{"compound": "bilayer of WSSe (S-W-Se from the bottom) on MoSSe (Se-Mo-S from the bottom) in AbA AbA stacking", "system": "stacking listed bottom to top, anions in uppercase, layers strained to a common in-plane lattice constant", "method": "rev-vdW-DF2", "remark": "not checked against measurements; sensitive to the choice of valence shells", "total energy referenced to the AbA BcB-stacked structure [meV per unit cell]": 76.13, "interlayer distance between facing atomic planes [angstrom]": 3.622}